Calculations on tetragonal NiCo4Fe4Mn (No. 99) with PET-OMat-S (machine-learned potential) yield a bulk modulus of 133 GPa.

With N12-SX, we obtain for LiScSn2O6 (R3) an electron band mass of 0.44 m_e.